Task: estimate the rev-vdW-DF2 result for the band of the O-H stretch of OH bonded to Si (one mode per cell) at the reacting site before the step O-SiMe3* + SiH2Cl2 → O-SiH2Cl* + SiMe3Cl (earlier: SiMe3(NMe2) binds at O-H and loses NMe2 as HNMe2) on α-cristobalite SiO2(101) with 4.9 single silanols per nm² (1.6 nm² cell).
Answer: mean length of the stretching bonds 0.974 Å